Simulation summary

With DD-RSH-CAM, we obtain for oxygen-site carbon (CO) in monoclinic ZrO2 (Wyckoff position 4e, coordinated by 3 Zr and 1 O at an average distance of 2.21 Å) (remark: this charge state isn't settled) a nearest-neighbor C-O distance (charge state +6) of 1.25 Å, a magnitude of the C displacement from its lattice site for defect charge +6 of 2.12 Å, a nearest-neighbor C-O distance (charge state +3) of 1.35 Å, a magnitude of the C displacement from its lattice site for defect charge +3 of 0.99 Å, a nearest-neighbor C-O distance (charge state +1) of 1.40 Å and a magnitude of the C displacement from its lattice site for defect charge +1 of 1.02 Å.
Calculations on C on O's site in rhombohedral BaTiO3 (R3m) with r²SCAN yield a nearest-neighbor C-O distance (charge state +6) of 1.29 Å, a magnitude of the C displacement from its lattice site for defect charge +6 of 2.55 Å, a nearest-neighbor C-O distance (charge state +4) of 1.28 Å, a magnitude of the C displacement from its lattice site for defect charge +4 of 0.96 Å, a nearest-neighbor C-Ti distance (charge state -2) of 1.89 Å and a magnitude of the C displacement from its lattice site for defect charge -2 of 0.04 Å.
Calculations on C on O's site in HfZrO4 (Cmmm) (on the 4g site with 1 Hf + 2 Zr neighbours at a mean 2.10 Å) with HSE yield a nearest-neighbor C-O distance (charge state +4) of 1.30 Å, a magnitude of the C displacement from its lattice site for defect charge +4 of 1.62 Å, a nearest-neighbor C-O distance (charge state +3) of 1.38 Å, a magnitude of the C displacement from its lattice site for defect charge +3 of 1.47 Å, a nearest-neighbor C-Zr distance (charge state -2) of 2.02 Å and a magnitude of the C displacement from its lattice site for defect charge -2 of 0.01 Å.
With DD-RSH-CAM, we obtain for hafnium-site carbon (CHf) in ferroelectric orthorhombic HfO2 a nearest-neighbor C-O distance (charge state -3) of 1.36 Å, a magnitude of the C displacement from its lattice site for defect charge -3 of 1.57 Å, a nearest-neighbor C-O distance (charge state -4) of 1.28 Å and a magnitude of the C displacement from its lattice site for defect charge -4 of 2.02 Å.